Calculated properties

Task: estimate the PBE result for HfSnSe4 [#82].
Answer: electron band mass 0.61 m_0

Q: What does PBEsol give for HfTa [#65]?
A: The N(E) within ~0.4 eV of E_F is 1.576 states/eV per atom.

Task: estimate the MACE-MPA-0 (machine-learned potential) result for ordered Sn0.375Si0.625 [#215].
Answer: minimum optical phonon frequency ω_min at the Γ point (imaginary modes negative) 79.07 cm^-1

Task: estimate the PBEsol result for CaAgGaSb2 [#156] (-1% equibiaxial strain in (0001)).
Answer: calculated energy band gap 0.0 eV

Q: What does PBEsol give for CsFe2SiAs [#107] (spins antiparallel between neighbouring (001) planes)?
A: The net magnetization is 0.0 Bohr magnetons per atom.

Q: What does r2SCAN+D3(BJ) give for Cd2AsCl [#156]?
A: The ΔH_f is -0.5 eV per atom.

Q: What does PBEsol give for ordered Hf0.5Ti0.5O2 [#7] (-0.5% equibiaxial strain in (010))?
A: The energy relative to the unstrained structure is 0.825 meV per atom and the mean in-plane stress σ_∥ (positive = tensile) is -2.251 GPa.

Q: What does r²SCAN give for YNbCoAu [Amm2] (-1.5% uniaxial strain along [001])?
A: The length of lattice vector a is 4.037 Å, the lattice parameter b is 3.371 Å, the lattice parameter c is 10.99 Å, the crystal density is 9.721 g/cc, the avg. NN distance r_NN is 2.655 Å and the minimum first-shell coordination distance d_min of Y is 2.615 Å.